DFT results

## ScGaAl2N4 (Pm)
PBEsol results
ΔHf: -1.3 eV/atom

## monoclinic Sc₂Zr₂Se₃S₃ (Pm)
mBEEF results
ΔHf: -1.7 eV/atom

## orthorhombic Ti₁₂Hf₃In (Imm2)
PET-OMat-S (machine-learned potential) results
ΔHf: 0.0 eV/atom

## cubic silver antimony telluride (Fd3̄m)
LDA results
remark: doubtful: it includes the strain energy of another functional's geometry
ΔHf: -0.1 eV/atom
experimental value: AgSbTe2 (Fm-3m): formation enthalpy -44.5 kJ/mol (298 K, EMF)

## monoclinic Ag₂Ga₂SeTe₃ (C2)
PBEsol+D3(BJ) results
remark: doubtful: it includes the strain energy of another functional's geometry
ΔHf: -0.2 eV/atom

## AgGaSe2 (Pna21)
r2SCAN results
ΔHf: -0.5 eV/atom
experimental value: AgGaSe2 (I-42d): formation enthalpy -0.6203 eV/atom (298 K, EMF)

## orthorhombic SnGeTe₃ (Ima2)
LDA results
ΔHf: -0.1 eV/atom

## MgMn5Se6 (P-62m)
LDA results
remark: doubtful: it includes the strain energy of another functional's geometry
ΔHf: 0.0 eV/atom

## orthorhombic MgSi₂O₅ (Cmcm)
r2SCAN results
ΔHf: -2.8 eV/atom

## orthorhombic Zr₄C₃O (Cmmm)
HSE06 results
ΔHf: -1.5 eV/atom

## Cs2LiAgBr2Cl2 (Pmm2)
rVV10 results
ΔHf: -1.7 eV/atom

## rhombohedral BaSrOsRhO₆ (R3)
PBEsol results
ΔHf: -1.8 eV/atom

## orthorhombic Lu₂Pt (Pnma)
r²SCAN+SOC results
remark: doubtful: it includes the strain energy of another functional's geometry
ΔHf: -1.1 eV/atom

## La3GeS2 (P-3m1)
LDA results
remark: doubtful: it includes the strain energy of another functional's geometry
ΔHf: -1.8 eV/atom

## HfV2Ag2 (Cmcm)
MACE-MPA-0 (machine-learned potential) results
ΔHf: 0.1 eV/atom

## Ti8Ge4AlSnPb2 (C2/m)
PBEsol results
ΔHf: -0.3 eV/atom

## palmierite-type Ba₃Nb₂O₈
MACE-MPA-0 (machine-learned potential) results
ΔHf: -3.0 eV/atom

## orthorhombic SrCaAuZn (Amm2)
PBEsol results
ΔHf: -0.5 eV/atom

## orthorhombic Lu₂S₂Te (Immm)
r2SCAN results
ΔHf: -2.1 eV/atom

## ZnSnBiSb (Cc)
SG4 results
ΔHf: 0.1 eV/atom

## NbW3Mo8 (Cmmm)
HSE06 results
remark: doubtful: it includes the strain energy of another functional's geometry
ΔHf: 0.0 eV/atom

## trigonal Ba₃TaNbTiO₉ (P3m1)
PBEsol results
ΔHf: -3.1 eV/atom

## triclinic AgAu₃Hg₄S₄ (P1̄)
MACE-MPA-0 (machine-learned potential) results
ΔHf: -0.1 eV/atom

## rhombohedral Cd₂In₂O₅ (R3m)
MACE-MPA-0 (machine-learned potential) results
ΔHf: -1.4 eV/atom

## Cs3RbLi2Sb2 (Pm)
PBEsol results
ΔHf: -0.5 eV/atom

## Fe4As3PSe4 (P1)
MACE-MPA-0 (machine-learned potential) results
ΔHf: -0.3 eV/atom

## tetragonal Ca₄Zn₂N₂BiSb (I4/mmm)
PET-OMAD-S (machine-learned potential) results
ΔHf: -0.8 eV/atom

## orthorhombic BaScCuTe₃ (Cmcm)
r2SCAN results
ΔHf: -1.4 eV/atom

## hexagonal CaNiSi₂ (P6₃/mmc)
r2SCAN results
ΔHf: -0.6 eV/atom

## orthorhombic PbGe₂Se₃ (Cmcm)
r²SCAN+rVV10 results
ΔHf: -0.2 eV/atom

## hexagonal ZrAuCu (P6̄m2)
PBEsol results
ΔHf: -0.4 eV/atom

## monoclinic Ag₄TiSiTe₆ (Cm)
PBEsol results
ΔHf: -0.1 eV/atom